| formula | symmetry | case | functional | remark | result |
|---|---|---|---|---|---|
| interstitial O in amorphous Ga-Zn oxide (Ga:Zn = 2:1) | - | at a site where it rests at charge 0 as a peroxide ion, with O bonded to Ga at 1.94 Å, Ga at 1.96 Å, and O bonded to Ga at 1.89 Å, Zn at 2.33 Å | r2SCAN | a learned potential made the glass; not checked against measurements, and a related check on crystals missed; a single hole may be bound too weakly; one site in one model | E$_{CBM}$ - E(-/2-) 1.26 eV; E(-/2-) - E$_{VBM}$ 0.40 eV |
| Co atom inserted into amorphous TiO$_{2}$ | - | q = +3, average of the lowest-energy sites of the cells | r2SCAN | a learned potential made the glass | Bader charge of Co 1.65 e; total magnetic moment 3.3 μ_B |
| amorphous mixed oxide of indium, gallium and zinc in the atomic proportions 1:1:4 | - | In atom (neighbours O at 2.08, 2.13, 2.15, 2.17 and 2.32 Å; nearest metal Ga at 3.02 Å; 3.09 Å from the defect) at an O vacancy (charge +1; the missing O was bonded to 2 In and 2 Zn; nearest metals In at 1.7 Å, Zn at 2.0 Å, Zn at 2.3 Å, Ga at 3.0 Å and In at 3.1 Å) | r2SCAN | not checked against measurements; a learned potential made the glass; this method's Ga and In couplings were 30 to 70% too small in two measured radicals; the isotropic part lacks core polarization; this form is never the stable one in HSE06 | ¹¹⁵In isotropic hyperfine coupling constant 53.0 MHz; principal hyperfine parameter A$_{ii}$ of ¹¹⁵In (smallest in magnitude) 52.1 MHz; ¹¹⁵In HFCC (intermediate-magnitude principal component) 53.5 MHz; ¹¹⁵In hyperfine coupling tensor principal component (largest in magnitude) 53.5 MHz |
| elementary step CCCH$_{2}$O* + O* → CCCHO* + OH* on Cu(111) | - | - | rev-vdW-DF2 | this method missed its lab check | activation energy relative to the separately adsorbed reactants 0.77 eV |
| unsupported 3-cation-layer ZrO$_{2}$ (011) slab cleaved from the centrosymmetric orthorhombic Pbcn phase | - | indexed with a = 5.0 Å, b = 5.6 Å, c = 5.2 Å, no adsorbates | one-shot HSE06 on r2SCAN+rVV10 orbitals and geometries | not checked against measurements; the Pbcn crystal isn't quite a minimum; the film left that phase as it relaxed, and what it became depends on the search | surface excess energy per unit area relative to the parent crystal, averaged over both sides 1.291 J m-2; energy above the bulk monoclinic (P21/c) polymorph 1141.0 meV per cation |
| HfF$_{4}$ in amorphous form | - | reaction Hf(HCOO)* + 3 F* → Hf vacancy + HfF3(HCOO)(g) at a top Hf atom (originally bonded to 6 F), lateral cell area of 1.39 nm² | ωB97M-V//r2SCAN+rVV10 | not checked against measurements; one site of one small amorphous model | desorption energy of the volatile etch product 3.62 eV |
| pair of neutral Mo and Hf atoms in vacuum | - | lowest-energy state found, with respect to the isolated atoms | scalar-relativistic ωB97M-V | not checked against measurements | two-body interaction energy at 0.35 Å separation 10129.5 eV; two-body interaction energy at 0.4 Å separation 6936.9 eV; two-body interaction energy at 0.45 Å separation 4860.4 eV; two-body interaction energy at 0.5 Å separation 3417.6 eV; two-body interaction energy at 0.6 Å separation 1787.1 eV; two-body interaction energy at 0.7 Å separation 1011.0 eV |
| bixbyite In2O3 | Ia-3 | interstitial H, charge +1, no free-carrier scattering, 1e20 defects/cm³ | PBEsol (partly with r2SCAN force constants) + T-matrix and Boltzmann transport | the same calculation in r2SCAN missed its lab check on dopants that give free carriers; the defect's scattering is probably a little low | mode-averaged phonon-defect scattering rate at 0.5 THz with only the interatomic force constants (IFCs) perturbed 0.013 ns⁻¹; mode-averaged phonon-defect scattering rate at 1 THz with only the interatomic force constants (IFCs) perturbed 0.22 ns⁻¹; mode-averaged phonon-defect scattering rate at 1.5 THz with only the interatomic force constants (IFCs) perturbed 1.3 ns⁻¹; mode-averaged phonon-defect scattering rate at 2 THz with only the interatomic force constants (IFCs) perturbed 5.4 ns⁻¹; mode-averaged phonon-defect scattering rate at 3 THz with only the interatomic force constants (IFCs) perturbed 23 ns⁻¹; mode-averaged phonon-defect scattering rate at 4 THz with only the interatomic force constants (IFCs) perturbed 28 ns⁻¹ |
| amorphous InGaZnO4 (cooled at 3 K/ps) | - | O atom (neighbours Ga at 1.83 Å (which has 4 O), Ga at 1.87 Å (3 O), In at 2.19 Å (5 O); 3.03 Å from the defect) at an O vacancy (charge +1; the missing O was bonded to 1 In, 1 Ga and 1 Zn; nearest metals Ga at 1.9 Å, In at 2.1 Å, Zn at 2.2 Å, Ga at 3.6 Å and Ga at 3.7 Å) | r2SCAN | not checked against measurements; a learned potential made the glass; this form is never the stable one in HSE06 | A$_{iso}$(¹⁷O) -57.4 MHz; principal ¹⁷O HFCC (smallest in magnitude) -47.7 MHz; principal ¹⁷O HFCC (middle in magnitude) -47.8 MHz; largest-magnitude principal component of the oxygen-17 hyperfine interaction -76.7 MHz |
| amorphous mixed oxide of indium, gallium and zinc in the atomic proportions 4:2:3 | - | Zn atom (bonded to 4 O; to 5 O without the defect; 2.27 Å from the defect) at an O vacancy (charge 0; the missing O was bonded to 3 In and 1 Zn; nearest metals In at 1.9 Å, In at 2.2 Å, Zn at 2.3 Å, In at 2.3 Å and Zn at 3.2 Å) | HSE06 on r2SCAN geometries | such values missed their lab check; a learned potential made the glass; it may ionize in a larger cell | C_Q(⁶⁷Zn) -25.6 MHz |
| Si(NH$_{2}$)$_{3}$-NHSiH$_{3}$ + NH$_{3}$ reaction in water (Si–N bond breaking, silicon nitride cluster model) | - | 3 added explicit waters, c(etchant) = 1 mol/L, along the associative path | ωB97M-V/C-PCM//B3LYP-D4 | this method missed its lab check | relative Gibbs energy of the pre-reactive complex (25 °C, separated reactants as zero) 27.6 kJ mol⁻¹; ΔG of TS1 for Si-N bond formation at 25 °C with respect to the separate reactants 66.9 kJ mol⁻¹; free-energy difference at 25 °C (first intermediate, an adduct, minus separated reactants) 67.6 kJ mol⁻¹; ΔG of the second intermediate vs. separated reactants (adduct, 25 °C) 112.1 kJ mol⁻¹; free energy of the third transition state (Si-N bond breaking with hydrogen transfer) with respect to the isolated reactants at 25 °C 127.5 kJ mol⁻¹; relative Gibbs energy of the post-reaction complex (25 °C, separated reactants as zero) 31.3 kJ mol⁻¹ |
| indium-doped TiO$_{2}$ anatase (4 In in place of titanium and 2 vacant oxygen sites in 8 formula units) | - | stress-free C2/m cell, most stable atomic arrangement found, axes from the ideal anatase unit cell (a ≤ b) | r2SCAN+rVV10 | not checked against measurements; the anatase cell is partly reconstructed | unit-cell edge length a 3.592 angstrom; length of lattice vector b 4.001 angstrom; length of lattice vector c 10.727 angstrom; volume per formula unit 37.34 Å3; largest absolute difference between a cell angle and 90° 13.9 deg |
| the reaction SiCl2CH3* → SiClCH3* + Cl* on Si-terminated tetragonal WSi2(112) | - | - | harmonic transition-state theory on optB88-vdW//rev-vdW-DF2 | the same calculation in rev-vdW-DF2 missed its lab check on barriers; no saddle, as the path falls straight to the products | log10 of the forward rate coefficient in s⁻¹ at 200 °C 8.5; log10 of the forward rate coefficient in s⁻¹ at 300 °C 9.1; log10 of the forward rate coefficient in s⁻¹ at 400 °C 9.5; common logarithm of the rate constant of the back reaction in s⁻¹ per site, at 300 °C and unit coverages 6.7 |
| GaMe adsorbed on α-cristobalite SiO2(101) with 4.9 single silanols per nm² | - | coverage 0.61 × 10¹⁴ cm⁻², molecular state | rev-vdW-DF2//r2SCAN+rVV10 | the same calculation in r2SCAN+rVV10 missed its lab check; at best metastable, as a reacted form is lower in r2SCAN+rVV10 | binding energy to the surface (negative if bound) -0.59 eV |
| the reaction Ru(CH3C(O)CC(CH3)O)(acac)(CO)2* → Ru(acac)(CO)2* + CH3C(O)CC(CH3)O* on Al-terminated RuAl(100) | - | acac: acetylacetonate | harmonic transition-state theory on RPBE//rev-vdW-DF2 | a bond is so stretched that an adsorbate may be little more than its pieces; the barrier may be too low, as DFT didn't follow the whole path | log10 of the forward rate coefficient in s⁻¹ at 200 °C 8.0; log10 of the forward rate coefficient in s⁻¹ at 300 °C 8.9; log10 of the forward rate coefficient in s⁻¹ at 400 °C 9.6 |
| the gas-phase reaction Sn(OtBu)4 + NH3 → Sn(NH2)(OtBu)3 + tBuOH | - | - | PBE0-D3(BJ) | - | transition-state imaginary wavenumber (magnitude) 1092 cm⁻¹; r‡(N···H), breaking 1.264 angstrom; r‡(Sn···O), breaking 2.208 angstrom; interatomic distance between oxygen and hydrogen in the transition state, for the bond that forms 1.225 angstrom; interatomic distance between tin and nitrogen in the transition state, for the bond that forms 2.152 angstrom |
| the reaction Al(EtCp)I2* → AlI2* + (EtCp)* on Al/Ir-terminated IrAl(110) | - | - | RPBE//rev-vdW-DF2 | the barrier may be too low, as DFT didn't follow the whole path; the barrier may be far too high, as the path may not begin at the reactant's lowest pose | forward activation barrier from the adsorbed reactant 1.17 eV; E$_{a}$,app (from the gas-phase reactant) -0.37 eV |
| Pt adatom on free-standing graphene with a divacancy | - | - | rev-vdW-DF2 on r2SCAN+rVV10 geometries | the same calculation in r2SCAN+rVV10 missed its lab check | binding energy at the most stable site, relative to the free atom (positive = bound) 7.09 eV; E$_{TS}$ − E$_{free}$ atom for penetration through the sheet -6.91 eV; energy of the lowest-energy site referenced to the adatom on the pristine sheet -5.24 eV; energy at the top of the pass-through path measured from the adatom state on the pristine monolayer -5.06 eV |
| CH$_{2}$NCH_ads → CH$_{2}$N_ads + CH_ads step on the Ru/Si-terminated surface of CsCl-type RuSi(110) | - | - | r2SCAN+rVV10//rev-vdW-DF2 | the same calculation in rev-vdW-DF2 missed its lab check | forward activation barrier from the adsorbed reactant 0.99 eV |
| an O vacancy with added S near the interface of amorphous Al2O3 on amorphous InGaZnO4 | - | 0.7 Å into the amorphous InGaZnO4 from interface 2 | HISS | one site in one model; a metastable level in HSE06; a nearby site is lower; a lower state of another sort isn't counted; includes a wider rearrangement of the stack; an unsure charge correction; the same calculation in HSE06 missed its lab check | (+3/+2) charge transition level above the VBM of amorphous InGaZnO$_{4}$ 1.87 eV |
| alpha-quartz GeO$_{2}$ | P3$_{1}$21 | zirconium dopant on a germanium site | DD-RSH-CAM | the carriers may be the host's own; a charge may not be stable | maximum stable charge state, q$_{max}$ 2 e |
| amorphous In-Ga-Zn oxide (In:Ga:Zn = 2:1:2) | - | Zn atom (bonded to 4 O and 1 H; to 4 O without the defect; 1.94 Å from the defect) at interstitial H (charge -1; as H on metal; nearest metals Zn at 1.5 Å, Zn at 1.9 Å, Zn at 2.3 Å, In at 2.7 Å and Zn at 3.3 Å) | r2SCAN | not checked against measurements; a learned potential made the glass; usually not the lowest form at this charge; includes a lasting rearrangement of the glass; without the cell's charged background, about 0.2 eV higher per unit of positive charge; with the core hole its sign may differ | ΔE$_{B}$(Zn 1s, initial state) with respect to the pristine-film Zn average -0.25 eV; initial-state zinc 1s core-electron binding energy minus that of the same atom without the defect -0.08 eV |
| amorphous organosilicate dielectric (SiCOH) averaging 0.67 methyl groups per silicon atom (simulated as Si$_{27}$C$_{18}$O$_{45}$H$_{54}$) | - | reaction Si-O + H2O → Si-OH + H-O of one molecule with one Si-O bond, one site chosen for a low-lying TS, d(Si–O) = 1.63 Å, ∠Si–O–Si = 126°, 4 O on the attacked Si, 2 Si on the leaving O | PBE0-D3(BJ) on r2SCAN+rVV10 geometries | not checked against measurements; the glass is a bond-switching model | pre-reactive complex energy relative to the separated reactants (free molecule and empty glass) -0.40 eV |
| interstitial O in amorphous In-Zn oxide (In:Zn = 1:1) | - | at a site where it rests at charge 0 as a peroxide ion, with O bonded to Zn at 1.94 Å, In at 2.22 Å, Zn at 2.38 Å, and O bonded to Zn at 1.95 Å, In at 2.28 Å, Zn at 2.47 Å | HSE06 (relaxed in HSE06) | a learned potential made the glass; not checked against measurements, and a related check on crystals missed; one site in one model | correlation energy U including structural relaxation -0.63 eV |